1. gas-phase reaction ZrCl3(NMe2) → ZrCl3 + NMe2: r²SCAN-D4//PBE0-D3(BJ) (remark: not checked against measurements) bond dissociation energy at 298 K (as an enthalpy) 359.5 kJ/mol